DFT results

DFT (PBEsol) gives Sr2CaP2O8 [R-3m] a mean electron effective mass of 0.49 m_e.

TASK predicts that Rb₂Cu₂HfTe₄ [C222] has a mean electron effective mass of 0.56 m_e.

rVV10 gives an atomically thin sheet of Sb₆SeTe₈ [C2/m] (layer number N = 1) a mean electron effective mass of 0.10 m_e.

DFT (PBEsol) predicts that PbBiO2F [P21/m] has a mean electron effective mass of 0.54 m_e.

DFT (r2SCAN) gives Ag4AlGaB2S8 [C2] a mean electron effective mass of 0.24 m_e.

r²SCAN+D3(BJ)-ATM predicts that Al₅GaP₅As [P1] has a mean electron effective mass of 0.32 m_e.

DFT (LDA) gives YScIn2N4 [P4mm] a mean electron effective mass of 0.27 m_e.

HISS predicts that ordered In₀.₆Al₀.₄As₀.₈Sb₀.₂ [Imm2] has a mean electron effective mass of 0.08 m_e.

BEEF-vdW predicts that La₂AgAs₂S [C2/m] (remark: doubtful) has a mean electron effective mass of 0.62 m_e.

SCAN predicts that LaAlTaNbO₈ [P2] (remark: doubtful) has a mean electron effective mass of 5.30 m_e.

r²SCAN+D3(BJ) gives an atomically thin sheet of USeO₅ [P2₁/m] (layer number N = 1) (remark: doubtful) a mean electron effective mass of 7.37 m_e.

r²SCAN+SOC gives Ba2CN2I2 [C2/m] (remark: doubtful) a mean electron effective mass of 0.83 m_e.